First-principles data

## diffusion of subsurface O toward the Al/Sc-terminated Al3Sc(111) surface, 1.1 O atoms/nm², from the lowest-energy site at a depth of 2.15–4.3 Å to the lowest-energy site within 2.15 Å below the surface
RPBE + harmonic transition-state theory on rescaled rev-vdW-DF2 geometries and vibrations results
remark: not checked against measurements
log₁₀(k/s⁻¹) at 200 °C: 11.2
log₁₀(k/s⁻¹) at 300 °C: 11.5
log₁₀(k/s⁻¹) at 400 °C: 11.7